DFT results

Within mBEEF, SrCaMgPAs in Cmc21 (+1.2% biaxial strain in the (100) plane) is found to have a me* of 0.40 m0. AcCd2BiO6 in #146 (biaxially strained by -1.2% in the (0001) plane) was studied in MGGAC, where its me* equals 0.31 m0. Within DFT-PBEsol, wurtzite ZnSe (+1.5% strain applied along the [11-20] axis) is found to have a me* of 0.10 m0. As measured, unstrained ZnSe (cubic, F-43m) has an electron mass of 0.16 m_e. Within DFT-r2SCAN, KAgO2 in #47 (biaxially strained by -3% in the (001) plane) is found to have a me* of 0.74 m0. LiGaSe2 in #115 was studied in TASK, where its me* equals 0.24 m0. Li2HAsS4 in #1 was studied in DFT-HSE06, where its me* equals 0.98 m0. Within LMBJ, BaSbAsO6 in #149 is found to have a me* of 0.65 m0. LiLa2FeO6 in #148 was studied in LDA+U (remark: not the ground state), where its me* equals 1.39 m0. Within r²SCAN+D3(BJ)-ATM, C12H16CdN2S8 in #12 (remark: doubtful) is found to have a me* of 1.78 m0. Within LAK, K4Au2PBi in #38 (-2% strain applied along the [100] axis) is found to have a me* of 0.37 m0. ordered Si0.375Ge0.625O2 in #1 (at 1.5 GPa) was studied in DFT-HSE06, where its me* equals 0.45 m0. Within DFT-r2SCAN, Cu2SiSe3 in #9 (biaxially strained by +0.75% in the (010) plane) is found to have a me* of 0.12 m0.